{"formula": "PtNiCu2", "sg": "R-3m", "xc": "EAM (force field)", "remark": "without LO-TO splitting", "highest zone-center phonon [cm⁻¹]": 284}
{"formula": "antifluorite dimagnesium germanide", "sg": "Fm-3m", "xc": "DFT-r2SCAN", "electron effective mass [electron masses]": 0.24, "experiment": "electron mass 0.18 m_e (density-of-states)"}
{"formula": "Mg3ZnSe4", "sg": "P3m1", "xc": "revTPSS", "remark": "doubtful: it includes the strain energy of another functional's geometry", "formation energy [eV per atom]": -1.1}
{"formula": "InNb2AsS4", "sg": "P-3m1", "xc": "LAK", "computed band gap [eV]": 0.0}
{"formula": "HfMoN2", "sg": "P3m1", "xc": "DFT (LDA)", "remark": "doubtful: it includes the strain energy of another functional's geometry", "formation energy [eV per atom]": -1.5}
{"formula": "anatase (titanium(IV) oxide)", "case": "under biaxial strain of -1% in the (110) plane", "xc": "DFT-PBEsol", "lattice constant a [Å]": 3.775, "lattice constant c [Å]": 9.468, "density [g/cm³]": 3.932, "mean distance to the nearest neighbour [Å]": 1.928, "shortest distance from O to its first shell of neighbours [Å]": 1.928, "longest distance from O to its first shell of neighbours [Å]": 1.977, "experiment": "unstrained TiO2 (anatase, I41/amd): a = 3.784, c = 9.515 Å, density 3.84 g/cm³ (specific gravity)"}
{"formula": "AlBAs2", "sg": "R3m", "case": "on the lattice of AlBP2", "xc": "DFT-r2SCAN", "remark": "without LO-TO splitting", "highest zone-center phonon [cm⁻¹]": 718}
{"formula": "GeBi2Se2Te2", "sg": "R3m", "xc": "rVV10", "remark": "without LO-TO splitting", "highest zone-center phonon [cm⁻¹]": 178}
{"formula": "In4AlGaPAs5", "sg": "Cm", "xc": "PBEsol+D3(BJ)", "volume [Å³ per atom]": 25}
{"formula": "CSi3", "sg": "P-4m2", "xc": "GFN1-xTB (tight binding)", "volume [Å³ per atom]": 16}
{"formula": "Ti3Nb2N5", "sg": "Immm", "case": "under biaxial strain of -1% in the (001) plane", "xc": "DFT-PBE", "density of states within about 0.2 eV of the Fermi level [states/eV per atom]": 0.441}
{"formula": "Ga3AlO6", "sg": "R3", "xc": "DFT-PBE", "hole mass (harmonic mean over directions) [m_e]": 1.512}
{"formula": "FeB3N4", "sg": "P-6m2", "case": "external pressure of 0.5 GPa", "xc": "vdW-DF-cx", "volume [Å³ per atom]": 10}
{"formula": "InAlN2", "sg": "R-3m", "xc": "DFT-PBEsol", "elastic constant C33 [GPa]": 469.2, "elastic constant C44 [GPa]": 121.4, "Poisson's ratio (Hill average)": 0.241, "longitudinal speed of sound in a polycrystal [km/s]": 7.635, "transverse speed of sound in a polycrystal [km/s]": 4.462, "elastic Debye temperature [K]": 674.5}
{"formula": "MgZn2O3", "sg": "I-4m2", "xc": "DFT-PBEsol", "lowest optical phonon at the zone centre (negative if imaginary) [cm⁻¹]": 113.0, "mean electronic relative permittivity": 4.221, "long-wavelength refractive index (mean over directions)": 2.055}
{"formula": "Li2TaNbS6", "sg": "R3", "xc": "PBEsol0", "computed band gap [eV]": 2.1}